With optB88-vdW//r2SCAN+rVV10, we obtain for the reaction SiCl4 → SiCl3* + Cl* (opening one of the surface's Si-Si bonds) on Si(100)-(2×1), with one H on each dimer atom (1.18 nm² cell) (remark: r2SCAN+rVV10 missed its lab check on barriers; other bonds change too) a transition-state energy relative to the adsorbed state of 2.00 eV and an ETS − E(separated reactants) of 1.57 eV.

Calculations on the reaction BuSH → SBu* + H* (by S-H scission, opening one of the surface's Si-O bonds; BuSH = butanethiol) on NH2-functionalized α-cristobalite SiO2(101) (4.9 groups nm⁻²) (1.63 nm² cell) with optB88-vdW//r2SCAN+rVV10 (remark: r2SCAN+rVV10 missed its lab check on barriers; the slab has a lower form; the surface is metastable, as it has a lower form) yield a transition-state energy relative to the adsorbed state of 1.98 eV and an ETS − E(separated reactants) of 1.18 eV.

Calculations on the etch step (*N)2(*NH)Zr(NH2) + HF(g) → (*N)2(*NH)ZrF + NH3(g) (HF replacing NH2; Zr in place of the reacting Si atom; the site also has a dative bond to *NH) on NH2/NH-terminated β-Si3N4(0001) (6.0 NH2/nm², 6.0 NH/nm²) (1.50 nm² cell) with RPBE//r2SCAN+rVV10 (remark: r2SCAN+rVV10 missed its lab check on barriers; a barrierless path may exist; a higher saddle may lie on the way; the saddle covers only a later part of the step; the saddle may be that of another motion) yield an energy barrier measured from the path's initial state of 0.19 eV, a relative TS energy (separated reactants = 0) of -1.31 eV and an overall activation energy (maximum energy rise from any state to any later state, desorption included) of 0.19 eV.

Calculations on the reaction SbH3(g) → SbH2* + H* (dissociative adsorption; SbH2 goes to the Ge atom and H to the Si atom) at the two atoms of one dimer (bare Si and bare Ge) on otherwise H-passivated Si(001)-2×1 surface (2.36 nm² cell) with HSE06-D3(BJ)//r2SCAN+rVV10 (remark: r2SCAN+rVV10 missed its lab check on barriers) yield a forward reaction barrier from the adsorbed state of 0.45 eV, a saddle-point energy relative to the separated reactants of -0.62 eV and a backward reaction barrier of 2.06 eV.

With r2SCAN+rVV10, we obtain for the reaction O-H* + butanal → O-(butanal·H)* on a-HfO2 slab with 6.7 surface OH per nm² (1.19 nm² cell) (remark: this method missed its lab check on barriers; one patch of a glass that a learned potential made; other bonds change too) a transition-state energy relative to the adsorbed state of 0.64 eV and an ETS − E(separated reactants) of -0.58 eV.

With RPBE//r2SCAN+rVV10, we obtain for the reaction Hf(MeCp)2Me2 → Hf(MeCp)Me2* + MeCp* (Hf(MeCp)2Me2 = dimethylbis(methylcyclopentadienyl)hafnium) on clean (111) surface of platinum (1.07 nm² cell) (remark: r2SCAN+rVV10 missed its lab check on barriers; a higher saddle may lie on the way; a lower, reacted state exists; crowded by its periodic images; its electronic state is in doubt; the saddle may be that of another motion) a transition-state energy relative to the adsorbed state of 0.47 eV.

Calculations on the etch step *Ti + *OH + HBr(g) → *Ti-Br + H2O(g) (HBr turning OH into H2O) on hydroxylated anatase TiO2(001), with 4.7 terminal OH per nm² (1.28 nm² cell) with r2SCAN+rVV10 (remark: not checked against measurements; a barrierless path may exist; a higher saddle may lie on the way; the saddle covers only a later part of the step) yield an activation barrier relative to the initial state of 0.30 eV and a transition-state energy vs. reactants at infinite separation of -0.32 eV.

Calculations on the reaction MoO2Cl2 → MoOCl2* + O* at a full inhibitor layer of acetic acid (bound by AcOH → C2H3O2* + ½ H2; 7.6 per nm²), less one molecule per cell, on clean (0001) surface of ruthenium (1.57 nm² cell) with r2SCAN+rVV10 (remark: not checked against measurements; an unconfirmed saddle; the adsorbed precursor is ionized, so this holds only at about one per cell) yield a transition-state energy relative to the adsorbed state of 0.29 eV.

With r2SCAN+rVV10, we obtain for the reaction BuSH → SBu* + H* (by S-H scission, on the surface's metal atoms; BuSH = butanethiol) on bare (100) face of TiN (1.16 nm² cell) (remark: this method missed its lab check on barriers; a structure isn't fully relaxed) a transition-state energy relative to the adsorbed state of 0.66 eV and an ETS − E(separated reactants) of -0.40 eV.

With rev-vdW-DF2//r2SCAN+rVV10, we obtain for the reaction Sb (adatom) + Si (top layer) → Sb (top layer) + Si (adatom) (an adatom's exchange into the top layer) on biaxially strained (−3.0%) clean Si(001)-(2×1) (2.22 nm² cell) (remark: not checked against measurements) an E_act of 0.98 eV and a backward reaction barrier of 1.14 eV.

Calculations on the reaction Ru(cymene)(chd) → RuC16H20* + H* + H* (in which further bonds part too; Ru(cymene)(chd) = (1,3-cyclohexadiene)(p-cymene)ruthenium) on bare W(110) (1.13 nm² cell) with optB88-vdW//r2SCAN+rVV10 (remark: r2SCAN+rVV10 missed its lab check on barriers; crowded by its periodic images; from a constrained structure, not a true saddle; the adsorbed molecule has a nearly broken bond) yield a transition-state energy relative to the adsorbed state of 0.76 eV.

With RPBE//r2SCAN+rVV10, we obtain for the reaction NH2(g) + H* → NH3(g) (abstraction by a radical) at a surface Ga atom on H-covered GaN(0001) (H on three top atoms in four, 1.05 nm² cell) (remark: r2SCAN+rVV10 missed its lab check on barriers) a forward reaction barrier from the adsorbed state of 0.01 eV, a saddle-point energy relative to the separated reactants of -1.16 eV, an activation energy of the reverse reaction starting from the adsorbed products of 1.47 eV and an overall activation energy, largest rise from any state to a later one, with desorption included of 1.19 eV.